Computed values

crystal, symmetry, system, method, ΔE_f [eV]
Rb₄MoS₄, "P-43m, cubic", "neutral fluorine in an interstitial position, 36-atom cell, from the pure elements", DFT (r2SCAN), -4.39
CoCN2, P63/mmc, "neutral C vacancy, 32-atom cell, from the pure elements", DFT (r2SCAN), 1.20